First-principles data

Calculations on neutral V_Ge (9-fold site) in Sc5Ge3 (Fmmm, orthorhombic) (32-atom cell, Ge-rich growth conditions) with DFT-PBEsol yield a formation energy E_f of 3.0 eV.

Calculations on a neutral Sn vacancy (site 4 of 5) in Au4AgCu2Sn5 (P3m1) (36-atom cell) with DFT-PBEsol (remark: doubtful) yield an electronic density of states near the Fermi level (within about 0.4 eV) of 0.377 states/eV per atom.

Calculations on Ga6SbAs5 (P31m, trigonal) with DFT-r2SCAN yield a harmonic average of the effective mass of holes over crystal directions of 0.118 m_e.

With BEEF-vdW, we obtain for neutral V_Y in Y2Ni4AuAs3 (P-4m2, tetragonal) (30 atoms per supercell, pure elements as reference) (remark: doubtful: it includes the strain energy of another functional's geometry) a formation energy E_f of 3.7 eV.

With DFT-HSE06, we obtain for the (0 0 1) face of Co2PdNi6 (C2/m, monoclinic) (21.3 Å thick layer) a theoretical bandgap energy of 0.0 eV.

Calculations on the (11-20) face of HgZnS2 (R3m, rhombohedral) (5.9 Å thick layer) with DFT (LDA) yield an electron affinity of 4.3 eV.

Calculations on neutral C_i in BaInGe (P3m1, trigonal) (27-atom supercell) with vdW-DF3-opt1 yield an electronic density of states near the Fermi level (within about 0.4 eV) of 0.413 states/eV per atom.

Calculations on the (1 0 0) face of InGaSSe (Pmn21, orthorhombic) (3.9 Å thick layer) with DFT-PBEsol yield an E_vac − E_VBM of 5.6 eV.